First-principles data

According to r2SCAN, Al at the Σ7 (0001) twist grain boundary in hcp Ru (substituting for Ru 1.1 Å from the boundary plane, one solute atom per 1.33 nm²) (remark: this method missed its lab check) has a segregation energy relative to a substitutional site in bulk Ru (negative = favorable segregation) of -0.48 eV.